Simulation summary

When Al(CH₃)₃(ads) on Ni₂Al₃(101̄1) with Al termination is calculated with rev-vdW-DF2 (remark: this method missed its lab check on binding energies; some starts fell apart, so it may be short-lived), the harmonic free energy of adsorption at 10 Pa (200 °C) is 0.18 eV, the harmonic free energy of adsorption at 10 Pa (300 °C) is 0.44 eV and the harmonic free energy of adsorption at 10 Pa (400 °C) is 0.71 eV. We ran TASK on near-interface V_N in a SiO₂/Si₃N₄ stack (1.8 Å into the amorphous Si3N4 from interface 1) (remark: one site in one model; the defect moves or rebonds away from this site; the same calculation in HSE06 missed its lab check) and found that its transition level above valence band of amorphous Si3N4 (+1/-1) is 1.89 eV. We ran RPBE on r²SCAN geometries on one impact of a neutral 35 eV Ar atom on single layer of WSe₂ (incident along the normal, aimed at a point 0.1 Å from the highest atom, which is Se, on a line that passes 0.10 Å from Se at the top and 1.81 Å from W 1.7 Å below the top, slab at 0 K, at the moment of the greatest force on the projectile) (remark: not checked against measurements; one trajectory, not a mean) and found that its potential energy (relative to the slab at rest and the projectile far away) is 24.06 eV. We ran PBEsol at r²SCAN's lattice on the Ba–S complex (Ba_Hf–S_O) in monoclinic HfO₂ (space group P2₁/c, No. 14) (charge +4, at a 3-fold site of O, C1 symmetry, local vibrational mode: the 3rd highest of 3, mainly a stretch of O-S) (remark: its lab check passed, but had no case like this; may lie within the host's longitudinal optical band) and found that its harmonic wavenumber is 800 cm-1. When Sn on Ga's site with added H near the interface of amorphous SiO2 on β-Ga2O3(-201) (2.6 Å into the β-Ga2O3 from interface 1) is calculated with r2SCAN (remark: one site in one model; includes a wider rearrangement of the stack; not checked against measurements), the binding energy (positive if bound) relative to interstitial H 5.2 Å into the β-Ga2O3 (Fermi level at the CBM of β-Ga2O3) is 0.17 eV. When an In atom (bonded to 5 O; 3.28 Å from the defect) at interstitial H (charge +1; as a hydroxyl; nearest metals Zn at 2.3 Å, Zn at 2.4 Å, In at 2.7 Å, Zn at 2.9 Å and In at 2.9 Å) in amorphous In-Zn oxide (In:Zn = 2:1) is calculated with r2SCAN (remark: such values missed their lab check, which had only other elements; a learned potential made the glass), the quadrupole coupling C_Q of ¹¹⁵In is 155 MHz and the field-gradient asymmetry η is 0.65. When interstitial H in MgZnO2 (space group Pmc21) (an ordered alloy) is calculated with r²SCAN with HSE06 band edges (remark: a lower state may be missing; a further charge may be stable), the highest stable charge is 1 e and the lowest stable charge is -1 e. When Si–O bond cleavage in Si(OH)₃-OH via acid hydrolysis with H₃O⁺ in water (4 further explicit waters, etchant at 1 mol/L, associative path) is calculated with PBE0-D3(BJ)/SMD//B3LYP-D4 (remark: this method missed its lab check; in ωB97M-V/SMD it lies below a neighboring minimum, so is no barrier from that side; probably too high, as the hydronium must stay beside the bond), the Gibbs energy of the first transition state relative to the separated reactants (Si-O forms and H transfer, 25 °C) is 61.7 kJ/mol. When the gas-phase dissociative ionization e⁻ + NbCl5(NHMe2) → NbCl5 + HNMe2⁺ + 2 e⁻ is calculated with r²SCAN-D4//ωB97X-D3(BJ) (remark: not checked against measurements), the thermochemical threshold energy at 0 K is 9.07 eV. When the isolated neutral La–Re diatomic system (lowest electronic state found, spin-unrestricted) is calculated with scalar-relativistic Hartree-Fock (remark: unlike r2SCAN's), the net number of unpaired spins (0.6 Å apart) is 2, the net number of unpaired spins (0.7 Å apart) is 6, the net number of unpaired spins (0.8 Å apart) is 2 and the net number of unpaired spins (1 Å apart) is 2. We ran TASK on r²SCAN geometries on Fd-3m Si with [Be_Si] = 1.5×10²¹ cm⁻³ (3.12% of lattice sites) (periodic array of neutral dopants, at the undoped r2SCAN lattice, no spin-orbit coupling) (remark: the same calculation in HSE06 missed its lab check) and found that its computed change in the band gap (undoped host with as many holes in jellium) is 0.068 eV, its optical effective mass (undoped host with as many holes in jellium) is 0.405 m_e and its unscreened plasma energy (undoped host with as many holes in jellium) is 3.25 eV. We ran r²SCAN with half a core hole on an O atom (neighbours Ga at 1.86 Å (which has 4 O), In at 2.05 Å (4 O), In at 2.37 Å (6 O); 2.42 Å from the defect) at an O vacancy (charge 0; the missing O was bonded to 2 In and 1 Ga; nearest metals In at 1.6 Å, Ga at 1.6 Å, In at 2.3 Å, In at 3.2 Å and Ga at 3.5 Å) in indium gallium oxide (amorphous, 3 In per 1 Ga) (1 eV broadening, energy scale calibrated to ZnO's measured peak) (remark: such values missed their lab check; a learned potential made the glass) and found that its onset of the O K-edge absorption (where the cross-section reaches 0.25 Mb) is 530.78 eV, its centroid of the O K-edge absorption (over 528 to 548 eV) is 538.57 eV, its peak energy of the O K-edge absorption (1st of 5 peaks) is 531.8 eV, its peak energy of the O K-edge absorption (2nd of 5 peaks) is 534.2 eV, its peak energy of the O K-edge absorption (3rd of 5 peaks) is 537.3 eV and its peak energy of the O K-edge absorption (4th of 5 peaks) is 540.1 eV.